When an O atom (bonded to 1 In, 1 Ga and 1 Zn at 1.80 to 2.13 Å) in amorphous InGaZnO4 quenched at 270 K/ps (undefected host, quenched structure no. 2) is calculated with HSE06 on r2SCAN geometries (remark: such values missed their lab check; a learned potential made the glass), the quadrupole coupling C_Q of ¹⁷O is 5.68 MHz.